Calculated properties

Task: estimate the PBEsol result for Pd substituting for Cu in stannite Cu2MnSnS4 (space group I-42m) (25% Pd).
Answer: cell length a 5.435 angstrom, unit cell dimension c 10.67 angstrom, average distance from the dopant site to its 4 nearest neighbors 2.358 angstrom and ΔV_atom/V_atom 0.466 %

Q: What does PBEsol give for a neutral O vacancy in calcite CaCO3 (space group R-3c) (40-atom cell)?
A: The average outward displacement of the defect's nearest neighbors is -0.285 angstrom and the maximum change in position of a host atom is 0.285 angstrom.

Task: estimate the PBEsol result for rhombohedral NbTaNa₂S₆ (space group R3).
Answer: conduction-band effective mass 0.76 m₀

Q: What does PET-OMAD-S (machine-learned potential) give for the (11-20) facet of trigonal TiSiC₂ (space group P3m1) (film 4.9 angstroms in thickness)?
A: The surface energy per unit area is 2.08 J m⁻².